Calculated properties

compound	system	functional	remark	quadrupole coupling eQVzz/h of ⁹⁵Mo [MHz]
AlN (aluminium nitride)	substitutional Mo impurity at the Al site, charge +1, spin 1, about C3v symmetry, nucleus: Mo with 4 N at 1.96 to 2.06 Å, part of the defect and with the most spin	PBEsol on HSE06 geometries	not checked against measurements	-0.02